barium scandium iridium oxide (Ba4ScIr3O12) (R-3m, #166); r²SCAN; elastic constant (C44): 22.1 GPa; elastic constant (C14): 5.2 GPa
Co-Rh-Pt compound Co2RhPt (P4/mmm, #123); r²SCAN; elastic constant (C11): 316 GPa
HfZr6Nb (Amm2); r²SCAN; elastic constant (C44): 18.2 GPa
lithium iridate (Li2IrO3) (C2/c, #15); r²SCAN; elastic constant (C44): 88.4 GPa; elastic constant (C55): 70.2 GPa; elastic constant (C66): 85.1 GPa; elastic constant (C15): -16.6 GPa; elastic constant (C25): 11.6 GPa; elastic constant (C35): -23.1 GPa
V-Cu-Al compound V2CuAl (P21/m, #11); r²SCAN; elastic constant (C46): -1.5 GPa
B1 Ge6 V10 (P-31m, #162); r²SCAN; elastic constant (C12): 75.0 GPa
Ba-Pd-Pt compound Ba8Pd2Pt (C2/m, #12); r²SCAN; elastic constant (C46): 0.3 GPa
Ca-Cu-Au-Al compound Ca2CuAu3Al4 (P-4m2, #115); r²SCAN; elastic constant (C44): 13.1 GPa
strontium cobalt iridium oxide (Sr4CoIr3O12) (P-1, #2); r2SCAN+U; elastic constant (C45): 1.2 GPa; elastic constant (C56): 3.8 GPa
niobium indium antimonide (Nb6InSb) (Pm-3, #200); r²SCAN; elastic constant (C12): 104 GPa
Mg-Ru-Sn compound Mg8RuSn2 (Immm, #71); r²SCAN; elastic constant (C33): 83.3 GPa
nickel iridium indium boride (Ni2IrInB) (P4/mmm, #123); r²SCAN; elastic constant (C44): 36.2 GPa